Sc1 Zn1 Zr2 (No. 139) by r²SCAN => main component Vzz of the EFG tensor at Sc 0.31 ×10²¹ V/m², EFG asymmetry parameter η at the Sc site 0.00, modulus of the scandium nuclear quadrupole coupling e²Qq/h 1.65 MHz, position of the highest-frequency peak in the scandium NQR spectrum 0.355 MHz, main component Vzz of the EFG tensor at Zn -2.23 ×10²¹ V/m², EFG asymmetry parameter η at the Zn site 0.00